Ga2Sb3N4As in No. 44 / DFT-PBEsol (remark: doubtful) / density of states within about 0.2 eV of the Fermi energy: 0.212 states/eV per atom